HfNbCN (P4/mmm) by GGA-PBEsol -> atomic volume 11.3 Å³/atom
MgPdF4 (Cmmm), +2% biaxial strain in the (010) plane by PET-MAD-S 1.6 (machine-learned potential) -> elastic strain energy 6.102 meV per atom, direction-averaged in-plane stress σip (positive for tension) 3.862 GPa
indium(III) fluoride (R3̄c), geometry optimized from trigonal R32 by GGA-PBEsol -> ΔE (vs. R3̄c phase) 0.00 meV per atom
NbSiC2 (P63mc) by PET-OMat-S (machine-learned potential) -> polycrystalline shear modulus in the Voigt-Reuss-Hill approximation 77.31 GPa, Young's modulus E in the Hill approximation 203.4 GPa, elastic tensor component C11 328.0 GPa, elastic tensor component C12 129.4 GPa, elastic tensor component C13 83.41 GPa, elastic tensor component C33 409.8 GPa
SnSiC₂ (P3m1), uniaxially strained by -2% along [0001] by GGA-PBEsol -> lattice parameter a 3.333 Å, c 16.08 Å, crystal density 5.498 g/cm3, average nearest-neighbour interatomic distance 1.967 Å, distance from tin to the closest atom in its first coordination shell 2.085 Å, longest Sn bond length in the first coordination shell 2.167 Å
Mg₂SbCl (R3m) by HSE -> calculated electronic band gap 1.12 eV
LaTeCl (P4/nmm), -3.6% uniaxial strain along [110] by PET-OMat-S (machine-learned potential) -> atomic volume 28.2 Å³/atom
Hf₂VSe₆, ultrathin sheet, both in-plane lattice constants changed by -0.5% by GGA-PBE -> magnetic moment 0.13 μB/atom
MgZnO2 (Cm), at 12 GPa by DFT-LDA -> calculated electronic band gap 2.04 eV; vs measured: Mg0.5Zn0.5O (alloy): band gap = 4.5 eV (film, metastable solid solution)
InGaAl₂O₆ (Cm), (001) in-plane biaxial strain of +0.5% by GGA-PBE -> directional harmonic mean hole mass ⟨1/mh*⟩⁻¹ 5.098 m_e, elastic strain energy 0.313 meV per atom, direction-averaged in-plane stress σip (positive for tension) 1.170 GPa
Nb₂VN₃ (C2/m), (001) in-plane biaxial strain of +1% by PET-OMat-S (machine-learned potential) -> elastic strain energy 3.452 meV per atom, direction-averaged in-plane stress σip (positive for tension) 5.347 GPa
CoMnSSe (R3m) by PET-OMat-S (machine-learned potential) (remark: doubtful) -> polycrystalline shear modulus in the Voigt-Reuss-Hill approximation 37.45 GPa, Young's modulus E in the Hill approximation 98.87 GPa, elastic tensor component C11 146.7 GPa, elastic tensor component C12 62.66 GPa, elastic tensor component C13 64.82 GPa, elastic tensor component C33 145.7 GPa